formula & space group & system & method & remark & result \\
\hline
Cu2InYO4 & R-3m & 1 + 1 superlattice & DFT-PBEsol & - & computed band gap 0.65 eV \\
NaK2RbBr4 & P2/m & - & DFT-PBEsol & - & volume 34.3 Å³/atom \\
Sn2Ru & I4/mcm & -2% biaxial strain in the (110) plane & optB88-vdW & - & density of states within about 0.2 eV of the Fermi level 0.777 states/eV per atom; energy relative to the unstrained cell 11.28 meV/atom; mean in-plane stress, positive in tension -4.413 GPa \\
4H-ZnS & P6_3mc & +1.6% uniaxial strain along [0001], other dimensions held & Stillinger-Weber (force field) & - & energy relative to the unstrained cell 1.611 meV/atom; uniaxial stress, positive in tension 1.591 GPa \\
Mn2SnS6 & P-3m1 & on the lattice of TiMn2S6 & r²SCAN+rVV10 & - & lowest optical phonon at the zone centre (negative if imaginary) 27.61 cm⁻¹ \\
La2CdSiO6 & R-3 & - & SCAN0 & - & computed band gap 6.67 eV \\
Sn2Ge3 & C2/m & - & SevenNet-0 (machine-learned potential) & - & highest zone-centre vibration of the computed cell 209.6 cm⁻¹ \\
AlGa3As2Sb2 & Pmm2 & on the lattice of Ga3AlP2Sb2 & DFT-PBEsol & - & lowest optical phonon at the zone centre (negative if imaginary) 46.38 cm⁻¹ \\
Li2CaSiSe4 & I-4 & - & DFT-PBEsol & - & static dielectric constant 7.6 \\
BiBa2 & I4/mmm & - & DFT-PBEsol & - & volume 42.9 Å³/atom \\
ZnAg2Ca3 & P2/m & - & PET-OMAD-S (machine-learned potential) & - & volume 24.0 Å³/atom \\
Co2CdP2 & I4/mmm & +1.5% biaxial strain in the (100) plane, other dimensions held & WC & - & computed band gap 0.00 eV \\
ScTlF6 & R-3 & - & DFT-r2SCAN & without LO-TO splitting & highest zone-center phonon 581 cm-1 \\
Nb3Ta & Cmcm & - & DFT-PBEsol & - & elastic Debye temperature 258.9 K \\
MnNa3H6 & R-3 & - & DFT-r2SCAN & - & formation energy -0.20 eV/atom \\
Au2BrI & P-42_1m & +1% uniaxial strain along [110] & DFT (LDA) & - & computed band gap 1.39 eV \\